Calculations on CuS (space group P4_2/mmc, no. 131) (uniaxial strain ε = +1.5% along [110]) with r2SCAN yield a DOS near E_F (about ±0.2 eV) of 0.387 states/eV per atom, an average band velocity magnitude at E_F of 6.284 10⁵ m/s, an energy relative to the unstrained structure of 0.015 meV per atom and a tension-positive uniaxial stress of 0.023 GPa.

With PBE, we obtain for Ti4ZrN5 (space group R-3m, no. 166) a DOS near E_F (about ±0.2 eV) of 0.404 states/eV per atom.

With LDA, we obtain for Cr2VTe4 (space group C2/m, no. 12) a DOS near E_F (about ±0.2 eV) of 0.650 states/eV per atom, a spin polarisation of the electronic states near the Fermi level of 31.02 % and a largest local magnetic moment (spin contribution) of 2.907 Bohr magnetons.

Calculations on BiTe (space group R-3m) (+2.25% biaxial strain in the (0001) plane, other dimensions held) with PBE yield a DOS near E_F (about ±0.2 eV) of 0.661 states/eV per atom.